Measurements on AgInTe2 (I-42d) find a band gap of 0.97 eV (chalcopyrite, 300 K).
Q: What does DD-RSH-CAM give for silver indium telluride (AgInTe₂) (space group No. 122)?
A: The theoretical band gap energy E_g from DD-RSH-CAM is 1.39 eV.